Ba2 O6 Sn1 Ti1 (space group #225) was studied in PBE+U (remark: doubtful), where its orientationally averaged effective hole mass (harmonic average) equals 1.092 mₑ.

rhombohedral chromium(III) chloride was studied in rev-vdW-DF2 (remark: doubtful), where its orientationally averaged effective hole mass (harmonic average) equals 2.845 mₑ.

ordered Y<sub>2</sub>Al<sub>0.5</sub>Ga<sub>0.5</sub>N<sub>3</sub> (space group #146) was studied in DFT-PBE, where its orientationally averaged effective hole mass (harmonic average) equals 0.965 mₑ.

Within DFT-PBEsol, Bi2 Ca1 O6 (space group #31) is found to have an orientationally averaged effective hole mass (harmonic average) of 3.332 mₑ.

Within DFT (LDA), a two-dimensional structure of Hf1 S1 Se1 (space group #12) (2 layers) is found to have an orientationally averaged effective hole mass (harmonic average) of 0.177 mₑ.

ordered CdSe<sub>0.5</sub>S<sub>0.5</sub> (space group #115) was studied in PBE+D4, where its orientationally averaged effective hole mass (harmonic average) equals 0.209 mₑ, its isotropic shear modulus μ (Hill approximation) equals 14.71 GPa, its Hill-averaged Young's modulus equals 40.40 GPa, its excess enthalpy over a mechanical mixture of F-43m CdSe and F-43m CdS equals 5.744 meV/atom, its Poisson's ratio ν<sub>H</sub> in the Hill approximation equals 0.373 and its polycrystalline longitudinal sound velocity equals 3.769 km/s.

A sheet of ZrAsBr (space group P3m1) (1 layer) was studied in PW91 (remark: doubtful), where its orientationally averaged effective hole mass (harmonic average) equals 0.737 mₑ.

Within DFT-PBE, a two-dimensional structure of zirconium diselenide (ZrSe<sub>2</sub>) is found to have an orientationally averaged effective hole mass (harmonic average) of 0.179 mₑ.

HfTiS4 (space group P21212) was studied in WC (remark: doubtful: the gap is so narrow that the bands may be inverted), where its orientationally averaged effective hole mass (harmonic average) equals 0.166 mₑ.

Within r2SCAN+D3(BJ), a two-dimensional structure of ordered In<sub>0.5</sub>Ga<sub>0.5</sub>S<sub>0.25</sub>Se<sub>0.75</sub> (space group #8) (1 layer) (remark: doubtful) is found to have an orientationally averaged effective hole mass (harmonic average) of 3.667 mₑ.

Within DFT-PBE, a two-dimensional structure of ordered WSe<sub>1.5</sub>Te<sub>0.5</sub> is found to have an orientationally averaged effective hole mass (harmonic average) of 0.439 mₑ.

Within DFT-PBE, C2 Si1 Zr1 (space group #160) is found to have an orientationally averaged effective hole mass (harmonic average) of 0.790 mₑ.

Within SCAN, Zr2TiSi3O12 (space group P2) (remark: doubtful) is found to have an orientationally averaged effective hole mass (harmonic average) of 2.250 mₑ.

A two-dimensional structure of Mo1 S4 Se2 W2 (space group #8) (2 layers) was studied in DFT (LDA), where its orientationally averaged effective hole mass (harmonic average) equals 0.910 mₑ.

Within DFT-PBEsol, Cu1 Li1 S1 (space group #131) is found to have an orientationally averaged effective hole mass (harmonic average) of 0.209 mₑ, an isotropic shear modulus μ (Hill approximation) of 38.75 GPa, a Hill-averaged Young's modulus of 99.44 GPa, a stiffness matrix element C11 of 128.2 GPa and a stiffness matrix element C12 of 43.22 GPa.

Within PBE+D3(BJ), alpha-magnesium chloride (space group #166) is found to have an orientationally averaged effective hole mass (harmonic average) of 1.234 mₑ.

ordered Hf<sub>0.5</sub>Zr<sub>0.25</sub>Ti<sub>0.25</sub>NBr (space group #42) was studied in SCAN (remark: doubtful), where its orientationally averaged effective hole mass (harmonic average) equals 0.571 mₑ.

Within DFT (LDA), a two-dimensional structure of cadmium chloride (CdCl<sub>2</sub>) (space group #115) (1 layer) (remark: doubtful) is found to have an orientationally averaged effective hole mass (harmonic average) of 1.443 mₑ.

Within DFT-PBE, TaNbN2 (space group Pc) is found to have an orientationally averaged effective hole mass (harmonic average) of 0.178 mₑ, an isotropic shear modulus μ (Hill approximation) of 242.2 GPa, a Hill-averaged Young's modulus of 582.0 GPa, a maximum zone-centre vibrational frequency of the computational cell of 579.8 1/cm, an excess enthalpy over a mechanical mixture of I41md NbN and I41md TaN of -3.358 meV/atom and a Poisson's ratio ν<sub>H</sub> in the Hill approximation of 0.201.

C6 Si5 Sn1 (space group #6) was studied in DFT-r2SCAN, where its orientationally averaged effective hole mass (harmonic average) equals 0.552 mₑ.

Within PBE+D3(BJ), YBr3 (space group C2/m) (remark: doubtful) is found to have an orientationally averaged effective hole mass (harmonic average) of 1.112 mₑ.

Ba4ZrSnTi2O12 (space group Pmm2) was studied in DFT-PBE (remark: doubtful), where its orientationally averaged effective hole mass (harmonic average) equals 1.214 mₑ.

Within DFT-PBE, lithium aluminum oxide (LiAlO<sub>2</sub>) (space group #92) is found to have an orientationally averaged effective hole mass (harmonic average) of 2.574 mₑ.

A two-dimensional structure of Bi2 Ge1 Te4 (space group #166) (2 layers) was studied in rVV10, where its orientationally averaged effective hole mass (harmonic average) equals 0.322 mₑ.